First-principles data

At the DFT-r2SCAN level, Na at the Ba position (12-fold site) in Ba2 Nb2 O7 in P2_1 (1 of 8 replaced) shows a computed widest gap near the Fermi level of 3.206 eV and a computed gap between filled and empty levels of 0.000 eV.

According to rVV10, a 2D sheet of Ge1 Se1 Te3 Zr1 in Cmc2_1 (1 ML) has an electron affinity of 4.1 eV.

According to DFT-HSE06, Hg at the In position in ordered In0.5Ga0.5Sb in C222 (1 of 8 replaced) (remark: doubtful: it includes the strain energy of another functional's geometry) has a substitution energy of 0.2 eV.

According to DFT-HSE06, a (001)-oriented surface of As1 Pd8 Zn2 in Immm (slab thickness = 19.7 Å) has a computed band gap of 0.0 eV.

At the DFT-PBEsol level, Co1 Fe12 Ni1 Pt2 in I4/mmm shows a density of states within about 0.4 eV of the Fermi level of 0.917 states/eV per atom, a spin polarisation near the Fermi level of -45.57 %, a largest spin moment on one atom of 2.691 μB and an energy of mixing from Fe6CoPt and Fe6NiPt in the P4/mmm structure of 2.323 meV/atom.

At the DFT-HSE06 level, a neutral missing Al atom in Al2 Au1 Nb1 in P4/mmm (32-atom simulation cell, with respect to the elemental phases) (remark: doubtful: it includes the strain energy of another functional's geometry) shows a defect formation energy of 2.5 eV.

At the DFT-r2SCAN level, a neutral Al antisite on the In site in Al1 Be1 In1 Se4 in I-4 (56-atom simulation cell, with respect to the elemental phases) shows a defect formation energy of -0.7 eV.

At the DFT-r2SCAN level, a (100)-oriented surface of P3 Y2 Zr1 in I4/mmm (slab thickness = 3.9 Å) shows a computed band gap of 0.0 eV.